Simulation summary

O6Pb2ScTa (Amm2), +1.2% (010) biaxial strain; SevenNet-l3i5 (machine-learned potential); wavenumber of the lowest-lying optical phonon at the Brillouin zone centre (negative if imaginary) 43.14 cm⁻¹
zinc-blende Si0.5Ge0.5 (F-43m), +1.6% biaxial strain parallel to (110), zero out-of-plane strain; DFT (PBE); wavenumber of the lowest-lying optical phonon at the Brillouin zone centre (negative if imaginary) 381.9 cm⁻¹
GeMgN2 (R-3m), +2% (0001) biaxial strain; vdW-DF-C09; wavenumber of the lowest-lying optical phonon at the Brillouin zone centre (negative if imaginary) 212.2 cm⁻¹
Al2GaO6Sc (R3); MACE-MPA-0 (machine-learned potential); wavenumber of the lowest-lying optical phonon at the Brillouin zone centre (negative if imaginary) 182.9 cm⁻¹